First-principles data

- HfCl4 on amorphous SiO2 with fluorine at 4.1 per nm², coverage 0.69 per nm², intact: RPBE-D3//r²SCAN+rVV10 (remark: not checked against measurements; one small patch, and a learned potential made the glass; the surface is metastable, as it has a lower form) adsorption energy, negative when adsorption is favourable -0.45 eV